{"formula": "non-crystalline Ti₀.₅₇Zr₀.₂₃Pb₀.₂O₁.₈", "xc": "r2SCAN with HSE06's shift", "remark": "a learned potential made the glass", "theoretical E_Tauc [eV]": 3.84, "refractive index at 633 nm": 2.334}
{"formula": "non-crystalline Y₀.₇₄Hf₀.₁₄Al₀.₁₂O₁.₅₇", "xc": "r2SCAN with HSE06's shift", "remark": "a learned potential made the glass", "theoretical E_Tauc [eV]": 5.50, "refractive index at 633 nm": 1.973}
{"formula": "non-crystalline Ti₀.₅₉Al₀.₁₈Zr₀.₁₈Si₀.₀₅O₁.₉₁", "xc": "r2SCAN with HSE06's shift", "remark": "a learned potential made the glass", "theoretical E_Tauc [eV]": 4.14, "refractive index at 633 nm": 2.187}
{"formula": "non-crystalline La₀.₇₂Y₀.₂₈O₁.₅", "xc": "r2SCAN with HSE06's shift", "remark": "a learned potential made the glass", "theoretical E_Tauc [eV]": 4.94, "refractive index at 633 nm": 2.051}
{"formula": "non-crystalline Si₀.₈₄Al₀.₁₆O₁.₉₂", "xc": "r2SCAN with HSE06's shift", "remark": "a learned potential made the glass", "theoretical E_Tauc [eV]": 7.08, "refractive index at 633 nm": 1.489}
{"formula": "non-crystalline Zr₀.₅₁Ta₀.₄Y₀.₀₉O₂.₁₅₅", "xc": "r2SCAN with HSE06's shift", "remark": "a learned potential made the glass", "theoretical E_Tauc [eV]": 4.86, "refractive index at 633 nm": 2.138}
{"formula": "non-crystalline Ti₀.₅₁Al₀.₄₉O₁.₇₅₅", "xc": "r2SCAN with HSE06's shift", "remark": "a learned potential made the glass", "theoretical E_Tauc [eV]": 4.14, "refractive index at 633 nm": 2.103}
{"formula": "amorphous La65Al35 oxide", "xc": "r2SCAN with HSE06's shift", "remark": "a learned potential made the glass", "theoretical E_Tauc [eV]": 5.34, "refractive index at 633 nm": 1.949}
{"formula": "non-crystalline Hf₀.₆La₀.₄O₁.₈", "xc": "r2SCAN with HSE06's shift", "remark": "a learned potential made the glass", "theoretical E_Tauc [eV]": 5.45, "refractive index at 633 nm": 2.073}
{"formula": "non-crystalline Zr₀.₅₇Si₀.₂₆Hf₀.₁₇O₂", "xc": "r2SCAN with HSE06's shift", "remark": "a learned potential made the glass", "theoretical E_Tauc [eV]": 5.29, "refractive index at 633 nm": 2.029}
{"formula": "non-crystalline SiBOxNy (Si:B = 65:35, O:N = 46:54)", "xc": "r2SCAN with HSE06's shift", "remark": "a learned potential made the glass", "theoretical E_Tauc [eV]": 4.72, "refractive index at 633 nm": 1.748}
{"formula": "non-crystalline Ta₀.₅₄Mg₀.₃₃Hf₀.₁₃O₁.₉₄", "xc": "r2SCAN with HSE06's shift", "remark": "a learned potential made the glass", "theoretical E_Tauc [eV]": 4.97, "refractive index at 633 nm": 1.986}
{"formula": "non-crystalline Ge₀.₃₅Sb₀.₁₆Te₀.₄₉", "xc": "r2SCAN with HSE06's shift", "remark": "a learned potential made the glass; this method failed a lab check: Tauc gap, between like materials", "theoretical E_Tauc [eV]": 0.348}
{"formula": "non-crystalline Hf₀.₅₄La₀.₂₄Al₀.₁₁Ti₀.₁₁O₁.₈₂₅", "xc": "r2SCAN with HSE06's shift", "remark": "a learned potential made the glass", "theoretical E_Tauc [eV]": 4.46, "refractive index at 633 nm": 2.073}
{"formula": "non-crystalline Sn₀.₆₈Si₀.₁₉W₀.₁₃O₂.₁₃", "xc": "r2SCAN with HSE06's shift", "remark": "a learned potential made the glass", "theoretical E_Tauc [eV]": 3.34, "refractive index at 633 nm": 1.947}
{"formula": "amorphous Si83B17 oxynitride with 26% N", "xc": "r2SCAN with HSE06's shift", "remark": "a learned potential made the glass", "theoretical E_Tauc [eV]": 5.96, "refractive index at 633 nm": 1.619}